Formula, Space group, Case, Method, Remark, Result
hexagonal Al3AuRh2Zr3 (10-10) surface, P-62m, 12.5 Å film, r²SCAN, -, E_surf 2.12 J m-2
triclinic Al2Pd5, P-1, "neutral Pd on the Al site, 28-atom cell, Al-rich", r²SCAN, -, formation energy E_f 3.03 eV
tetragonal CoMg4, I4/m, "Cd substitutional on Mg, 1 in 20", GGA-PBEsol, -, DOS within ~0.4 eV of E_F 0.552 states/eV per atom
CdSnCl6, R-3, "neutral Sn interstitial, 32-atom cell, from the pure elements", r²SCAN, -, formation energy E_f 0.50 eV
PbTe2, Pa-3, -, r2SCAN+rVV10, -, ΔE_f -0.26 eV per atom
monoclinic O7SnTi3, P21/m, "Ag substitutional on Sn, 1 in 4", r²SCAN, -, largest on-site spin moment 0.132 μ_B
tetragonal Cd4Se5Sn (100) surface, I4/mmm, 8.0 Å film, r2SCAN+rVV10, -, E_surf 0.53 J m-2
orthorhombic AsCoMg (110) surface, Pnma, 6.7 Å film, r²SCAN, doubtful, DOS within ~0.2 eV of E_F 0.290 states/eV per atom; spin polarization near E_F 50.24 %; largest on-site spin moment 1.612 μ_B
tetragonal MoPtTa2, P4/mmm, -, OFR2, -, DOS within ~0.4 eV of E_F 0.798 states/eV per atom
LaYPdCu, F-43m, -, r2SCAN+rVV10, -, DOS within ~0.4 eV of E_F 0.688 states/eV per atom
tetragonal Fe2GeSi, P4/mmm, "Sb substitutional on Si, 1 in 8", HSE06, doubtful: it includes the strain energy of another functional's geometry, substitution energy E_sub 3.38 eV
monoclinic Br4CaRb2 (001) surface, C2/m, 8.1 Å film, GGA-PBEsol, -, ionisation energy 5.52 eV
Ga2SnBi2, I4/mmm, "In substituting for Sn, 1 in 5", GGA-PBEsol, -, DOS within ~0.4 eV of E_F 0.526 states/eV per atom
tetragonal AgIn3Ti12, P4/mmm, "Pb substitutional on In (site 2 of 2), 1 in 6", r²SCAN, -, DOS within ~0.4 eV of E_F 1.259 states/eV per atom
TaIr2, P-1, -, LDA, -, DOS within ~0.4 eV of E_F 0.628 states/eV per atom
tetragonal Mo3Pt2W3, P4mm, "Pd substitutional on Pt (next to 4 Mo and 8 W), 1 in 8", r²SCAN, -, DOS within ~0.4 eV of E_F 0.768 states/eV per atom